Computed values

r2SCAN gives anatase (titania) ((100)-plane biaxial strain: -2%) a strain energy per atom of 10.32 meV/atom and an average in-plane stress (σ<sub>xx</sub> + σ<sub>yy</sub>)/2 (tensile > 0) of -7.236 GPa.
r2SCAN gives wurtzite carborundum (applied [1-100]–[0001] shear of +1.5%) a strain energy per atom of 1.202 meV/atom and a shear stress σ<sub>s</sub> of 2.487 GPa.
PET-OMAD-S+D3(BJ) (machine-learned potential) gives orthorhombic Cd<sub>3</sub>STe<sub>2</sub> (Imm2) (-3% (001) biaxial strain, out-of-plane dimension fixed) a strain energy per atom of 19.37 meV/atom and an average in-plane stress (σ<sub>xx</sub> + σ<sub>yy</sub>)/2 (tensile > 0) of -3.732 GPa.
PET-OMat-S+D3(BJ) (machine-learned potential) gives zircon-type hafnium orthosilicate ((001)-plane biaxial strain: -3%) a strain energy per atom of 27.01 meV/atom and an average in-plane stress (σ<sub>xx</sub> + σ<sub>yy</sub>)/2 (tensile > 0) of -14.01 GPa.
PET-OMat-S (machine-learned potential) predicts that orthorhombic MgZnO<sub>2</sub> (Pmmn) ((100)-plane biaxial strain: +0.75%) has a strain energy per atom of 1.058 meV/atom and an average in-plane stress (σ<sub>xx</sub> + σ<sub>yy</sub>)/2 (tensile > 0) of 2.307 GPa.
PBEsol gives rhombohedral Ba<sub>3</sub>Sb<sub>2</sub>O<sub>8</sub> (R-3m) ((0001)-plane biaxial strain: +1.2%) a strain energy per atom of 1.486 meV/atom and an average in-plane stress (σ<sub>xx</sub> + σ<sub>yy</sub>)/2 (tensile > 0) of 1.131 GPa.
MACE-MPA-0 (machine-learned potential) predicts that tetragonal Co<sub>3</sub>CuAl<sub>2</sub> (P4mm) ((001)-plane biaxial strain: +3%) has a strain energy per atom of 7.413 meV/atom and an average in-plane stress (σ<sub>xx</sub> + σ<sub>yy</sub>)/2 (tensile > 0) of 3.388 GPa.
PET-OMat-S (machine-learned potential) predicts that rhombohedral Ga<sub>2</sub>Al<sub>5</sub>As<sub>2</sub>Sb<sub>5</sub> (R3m) (+1.2% [0001] uniaxial strain) has a strain energy per atom of 1.196 meV/atom and a uniaxial normal stress (compression negative) of 1.145 GPa.
PBEsol gives trigonal BaPbBO<sub>3</sub>Br (P3) ((0001)-plane biaxial strain: +2.4%) a strain energy per atom of 6.450 meV/atom and an average in-plane stress (σ<sub>xx</sub> + σ<sub>yy</sub>)/2 (tensile > 0) of 1.907 GPa.
LDA predicts that monoclinic Co<sub>2</sub>SbAsS<sub>2</sub> (P2<sub>1</sub>) (+3% [001] uniaxial strain) has a strain energy per atom of 12.41 meV/atom and a uniaxial normal stress (compression negative) of 8.756 GPa.
r2SCAN predicts that GaAl2P2As (P3m1) (+2.25% biaxial strain in the (0001) plane, other dimensions held) has a strain energy per atom of 13.32 meV/atom and an average in-plane stress (σ<sub>xx</sub> + σ<sub>yy</sub>)/2 (tensile > 0) of 4.334 GPa.
PBEsol+D3(BJ) gives tetragonal Cs<sub>2</sub>K<sub>2</sub>Mg<sub>4</sub>SbAs<sub>3</sub> (I4mm) (+1.5% (001) biaxial strain, out-of-plane dimension fixed) a strain energy per atom of 3.092 meV/atom and an average in-plane stress (σ<sub>xx</sub> + σ<sub>yy</sub>)/2 (tensile > 0) of 1.078 GPa.
r2SCAN gives monoclinic Si<sub>2</sub>GeSn (Cm) (-1.5% [010] uniaxial strain) a strain energy per atom of 2.097 meV/atom and a uniaxial normal stress (compression negative) of -1.831 GPa.
r2SCAN gives rhombohedral Sn<sub>2</sub>SeS<sub>3</sub> (R-3m) (+2.4% (0001) biaxial strain, out-of-plane dimension fixed) a strain energy per atom of 8.792 meV/atom and an average in-plane stress (σ<sub>xx</sub> + σ<sub>yy</sub>)/2 (tensile > 0) of 2.268 GPa.
PET-OMAD-S+D3(BJ) (machine-learned potential) predicts that MgCd7SSe7 (P3m1) (-1.5% biaxial strain in the (0001) plane, other dimensions held) has a strain energy per atom of 4.781 meV/atom and an average in-plane stress (σ<sub>xx</sub> + σ<sub>yy</sub>)/2 (tensile > 0) of -1.976 GPa.
PBEsol gives monoclinic RbAg<sub>2</sub>AuS<sub>2</sub> (C2/m) ((010)-plane biaxial strain: -0.8%) a strain energy per atom of 0.272 meV/atom and an average in-plane stress (σ<sub>xx</sub> + σ<sub>yy</sub>)/2 (tensile > 0) of -0.193 GPa.
HSE06 gives rhombohedral MoGeO<sub>2</sub> (R-3m) (-3% [11-20] uniaxial strain) (remark: doubtful) a strain energy per atom of 8.302 meV/atom.
r2SCAN gives tetragonal Cu<sub>2</sub>InGaTe<sub>4</sub> (I-4) ((110)-plane biaxial strain: +0.75%) a strain energy per atom of 0.996 meV/atom and an average in-plane stress (σ<sub>xx</sub> + σ<sub>yy</sub>)/2 (tensile > 0) of 0.734 GPa.
GFN1-xTB (tight binding) gives rhombohedral Al<sub>5</sub>P<sub>2</sub>As<sub>2</sub>Bi (R3m) ((0001)-plane biaxial strain: -1%) a strain energy per atom of 1.729 meV/atom and an average in-plane stress (σ<sub>xx</sub> + σ<sub>yy</sub>)/2 (tensile > 0) of -1.080 GPa.
PBEsol predicts that orthorhombic SrCu<sub>3</sub>O<sub>4</sub> (Cmmm) (-0.5% [010] uniaxial strain) (remark: doubtful) has a strain energy per atom of 0.236 meV/atom and a uniaxial normal stress (compression negative) of -1.175 GPa.
MACE-MPA-0 (machine-learned potential) predicts that BaAuO2 (P63/mmc) (+2.25% shear strain between [0001] and [11-20]) has a strain energy per atom of 0.275 meV/atom and a shear stress σ<sub>s</sub> of 0.162 GPa.
MEAM (force field) gives B2 PdCu (Pm-3m) (-1.5% biaxial strain in the (111) plane, other dimensions held) a strain energy per atom of 7.367 meV/atom and an average in-plane stress (σ<sub>xx</sub> + σ<sub>yy</sub>)/2 (tensile > 0) of -6.455 GPa.
non-SCC DFTB (tight binding) gives SiO2 (Ibam) (-2.4% biaxial strain in the (010) plane) a strain energy per atom of 3.765 meV/atom and an average in-plane stress (σ<sub>xx</sub> + σ<sub>yy</sub>)/2 (tensile > 0) of -1.957 GPa.
r2SCAN predicts that tetragonal Al<sub>4</sub>PAs<sub>2</sub>Sb (P-42m) (+2.4% [110] uniaxial strain) has a strain energy per atom of 4.576 meV/atom and a uniaxial normal stress (compression negative) of 2.550 GPa.